Simulation summary

r²SCAN predicts that orthorhombic Sc5Zr intermetallic (Amm2, orthorhombic) has a V/N of 25 Å³/atom.

r²SCAN predicts that tetragonal HfZr2Zn intermetallic (P4/mmm, tetragonal) has a V/N of 21 Å³/atom.